Within r²SCAN+rVV10, the reaction O-H* + ZrBr4 → O-ZrBr3* + HBr (first ligand exchange) on hydroxylated monoclinic ZrO2(-111), with 4.5 bridging OH per nm² (1.33 nm² cell) is found to have a zero-point correction to the activation barrier (from the adsorbed state) of -0.03 eV, a zero-point correction to the transition-state energy (relative to the separated reactants) of 0.01 eV, a zero-point correction to the adsorption energy before reaction of 0.03 eV and a zero-point correction to the reaction energy (from the separated reactants to the separated products) of -0.11 eV.
Within HSE06, H at an interstitial site paired with Zn substituting for Al in sapphire (Al<sub>2</sub>O<sub>3</sub>) (spin magnetic moments of 0 and 1 μB in charge states 0 and -1, respectively, metastable in charge state 0) (remark: one charge is never the lowest (negative U); one vibration describes it poorly; from an extrapolated curve; such values missed their lab check) is found to have a Huang Rhys factor (charge -1, from the geometry of charge 0) of 63.